Computed values

r²SCAN gives a substitutional Cd impurity at the Zn site in hexagonal BaZnPb in P6₃/mmc (1 of 8 replaced) a computed energy gap between occupied and unoccupied states of 0.000 eV.

LDA gives a (101) slab of tetragonal Sr₂Ag₂In in P4/mbm (film 9.4 angstroms in thickness) (remark: doubtful: it includes the strain energy of another functional's geometry) a surface energy σ of 0.9 J/m².

BEEF-vdW predicts that a substitutional Hg impurity at the Zn site in monoclinic Ba₂ZnAl₂ in C2/m (1 of 7 replaced) (remark: doubtful: it includes the strain energy of another functional's geometry) has a substitution energy of 0.1 eV.

HISS predicts that a (100) slab of tetragonal ordered Sn₀.₅Ge₃.₅C in I4̄m2 (film 3.7 angstroms in thickness) (remark: doubtful) has a work function Φ of 4.2 eV.

GGA-PBEsol gives the (110) surface of Ba2CdTeO6 in Fm-3m (8.8 Å film) a conduction band minimum below the vacuum level of 4.9 eV.

r²SCAN predicts that a substitutional Au impurity at the Ni site in tetragonal Mn₂Rh₉Ni in P4/mmm (1 of 4 replaced) (remark: doubtful) has an electronic DOS in a window of about ±0.4 eV centered on the Fermi energy of 1.202 states/eV per atom, a spin polarization near the Fermi level of 37.50 %, a total spin moment per cell of 18.29 μB and a largest local magnetic moment (spin contribution) of 3.857 μB.

HSE06 gives C substituting for O (site 1 of 3) in B-V2O5 in C2/c (10% C) a computed largest gap near E_F of 1.133 eV, a computed energy gap between occupied and unoccupied states of 1.133 eV and a total spin moment per cell of 2 μB. Experimentally, undoped V2O5 (Pmmn) has a band gap of 2.17 eV.

GGA-PBEsol gives tetragonal CdSn₄Se₅ in I4/m a volume per atom of 26 Å³/atom.

r²SCAN predicts that a (112̄0) slab of rhombohedral Tl₂MnSnCl₆ in R3̄ (film 7.4 angstroms in thickness) (remark: not the ground state) has an E_vac − E_VBM of 6.6 eV.

r²SCAN+D3(BJ) gives a substitutional Ta impurity at the In site in InSb-I (1 of 16 replaced) (remark: doubtful) a substitution energy of 2.6 eV.

r²SCAN+rVV10 predicts that a substitutional Cl impurity at the Se site (site 3 of 3) in monoclinic ordered Mg₀.₃₇₅Zn₀.₆₂₅S₀.₆₂₅Se₀.₃₇₅ in Pm (1 of 6 replaced) has a substitution energy of 1.4 eV.

TPSS gives trigonal PbB₂O₃F₂ in P31m (remark: doubtful: it includes the strain energy of another functional's geometry) an E_form of -2.4 eV/atom.